Compound & Case & Theory & Shortest S-Rh bond length between adsorbate and surface [Å] \\
\hline
SO2 adsorbed on bare Rh(111) & coverage 1.01 per nm², intact & rev-vdW-DF2 & 2.25 \\